PBEsol+SOC predicts that monoclinic Ru₂Co₃ (No. 12) has a net moment of 0.9 μB/atom. PBEsol gives L12 Fe₃Ga (No. 221) (+2% biaxial strain in the (001) plane, other dimensions held) a net moment of 1.7 μB/atom. HSE06 predicts that La2Co4Sb3As (Amm2) (remark: doubtful: it relaxed to a cell whose proportions differ from the given one's by over 8%) has a net moment of 0.8 μB/atom. HSE12s gives Re2FeSn3 (Cmmm) a net moment of 0.6 μB/atom. PBEsol gives antiperovskite Er₃InN a net moment of 1.6 μB/atom. PBEsol predicts that tetragonal CrPt₂Ni (No. 123) has a net moment of 0.6 μB/atom. r2SCAN gives MnGa4 (Im-3m) (at 2 GPa) a net moment of 0.0 μB/atom. BLYP predicts that tetragonal FeAgNi (No. 107) (on the lattice of FeRhNi) has a net moment of 1.0 μB/atom. WC predicts that cubic ScZrRuCo (No. 216) (on the lattice of ScZrRuIr) has a net moment of 0.1 μB/atom. PBEsol predicts that cubic MnRuPtAl (No. 216) has a net moment of 1.0 μB/atom. PBEsol+SOC gives tetragonal Sc₃Co₂Pd (No. 123) a net moment of 0.1 μB/atom. PBEsol+SOC predicts that tetragonal ScFeCo₂C (No. 123) has a net moment of 0.2 μB/atom. r2SCAN+rVV10 gives tetragonal CoNiCu₄ (No. 123) a net moment of 0.3 μB/atom. r2SCAN predicts that MgMn3SeTe3 (C2) has a net moment of 0.0 μB/atom. HSE06 gives tetragonal FeTaO₄ (No. 119) (-1.2% biaxial strain in the (001) plane) a net moment of 0.0 μB/atom. PBEsol gives tetragonal Hf₂TiSb (No. 123) a net moment of 0.0 μB/atom. AM05 gives tetragonal MnS (No. 119) a net moment of 0.0 μB/atom. LAK gives tetragonal Co₂TiAl (No. 123) (remark: doubtful) a net moment of 0.3 μB/atom. As measured, Co2TiAl (L2_1, Fm-3m) has a saturation moment per atom of 0.175 μB. rSCAN predicts that trigonal MoPtTe₄ (No. 164) has a net moment of 0.4 μB/atom. AM05 predicts that orthorhombic NiCu (No. 51) (on the lattice of PtCu) has a net moment of 0.2 μB/atom. SCAN+rVV10 predicts that cubic Mg₃NiO₄ (No. 221) (-3% uniaxial strain along [110]) has a net moment of 0.0 μB/atom. revTPSS predicts that orthorhombic VIrO₄ (No. 65) has a net moment of 0.1 μB/atom. BEEF-vdW predicts that Co8Al3C (P422) has a net moment of 0.8 μB/atom. BEEF-vdW predicts that 1T-VSe₂ (remark: doubtful: it relaxed to a cell whose proportions differ from the given one's by over 8%) has a net moment of 0.3 μB/atom.